{"formula": "Al2Ga2N2AsSb", "sg": "Pmm2", "xc": "SCAN", "remark": "doubtful: it includes the strain energy of another functional's geometry", "formation energy referenced to the Pmm2 phases of Al4N2AsSb and Ga4N2AsSb [meV/atom]": -63.67}
{"formula": "Hf2WAl3", "sg": "#166", "xc": "r²SCAN", "ΔH_f [eV atom⁻¹]": -0.40}
{"formula": "CaPbO2S", "sg": "P4mm", "xc": "r²SCAN", "volume [Å³ per atom]": 18.8}
{"formula": "RbAgTe", "sg": "#187", "xc": "GGA-PBEsol", "ΔH_f [eV atom⁻¹]": -0.61}